First-principles data

According to r²SCAN, the (010) facet of Rh₂Cr (Cmcm, #63) (6.8 Å film) has a work function of 4.97 eV.

At the PBEsol level, IrHf₂Si₂ (Immm, #71) shows a bulk modulus of 197 GPa.

According to r²SCAN, the (110) facet of ZnCoIrZr (F4̄3m, #216) (10.8 Å film) has a density of states within about 0.2 eV of the Fermi level of 0.627 states/eV per atom.

At the r2SCAN+rVV10 level, CrPtPd6 (P4/mmm) shows a density of states within about 0.4 eV of the Fermi level of 1.241 states/eV per atom, a spin polarisation near the Fermi level of 40.21 % and a largest spin moment on one atom of 3.425 μB.

According to r2SCAN+rVV10, a substitutional Cl impurity at the S site (Cl(S)) (site 2 of 4) in MoWSn₂S₈ (P6̄m2, #187) (12.5% Cl) has a lattice constant a of 3.386 Å, a lattice constant c of 24.79 Å, a mean distance from the doped site to its 3 nearest neighbours of 2.606 Å and a change in volume per atom of 1.506 %.

At the r²SCAN level, the (110) facet of ZnHgO₂ (I4̄2d, #122) (5.3 Å film) shows an electron affinity of 4.52 eV.

At the r²SCAN level, a neutral Mn interstitial in KMnCl3 (P21/m) (30-atom cell) (remark: not the ground state) shows a largest shift of a host atom of 1.687 Å.

At the MACE-MPA-0 (machine-learned potential) level, the (100) facet of HgCd₅Te₆ (C2, #5) (6.9 Å film) shows a surface energy of 0.18 J/m².